Simulation summary

When NiSi [Fm-3m] is calculated with PW91 (remark: doubtful: it includes the strain energy of another functional's geometry), the ΔE (vs. P213 phase) is 388.5 meV per atom.
We ran PET-OMat-S (machine-learned potential) on cobalt monosilicide [Fm-3m, No. 225] and found that its ΔE (vs. P213 phase) is 723.9 meV per atom.
We ran SevenNet-l3i5 (machine-learned potential) on manganese monosilicide [P6_3/mmc, No. 194] (NiAs-type before relaxation) and found that its ΔE (vs. P213 phase) is 159.3 meV per atom.
When ruthenium monosilicide [P6_3/mmc, No. 194] (initially wurtzite) is calculated with PET-OMat-S (machine-learned potential), the ΔE (vs. P213 phase) is 604.2 meV per atom.